Simulation summary

We ran DFT (PBE) on B2 MgAu in Pm-3m and found that its net magnetic moment μ is 0.00 μB/atom.

When Li5Cl2F3 in P4/nmm is calculated with r2SCAN meta-GGA, the net magnetic moment μ is 0.00 μB/atom.

We ran r2SCAN meta-GGA on YbGaGe in P63/mmc and found that its net magnetic moment μ is 0.00 μB/atom.

We ran DFT (PBEsol) on Ba2PbTeO6 in R-3 and found that its net magnetic moment μ is 0.00 μB/atom.

We ran r²SCAN+U on NiInF6 in P312 and found that its net magnetic moment μ is 0.00 μB/atom.

We ran r²SCAN+rVV10 on Sr(OCN)2 in Fdd2 and found that its net magnetic moment μ is 0.00 μB/atom.

We ran r2SCAN meta-GGA on KBe2H5 in P6mm and found that its net magnetic moment μ is 0.00 μB/atom.

When U2PN5 in Cmc21 is calculated with r2SCAN meta-GGA, the net magnetic moment μ is 0.25 μB/atom.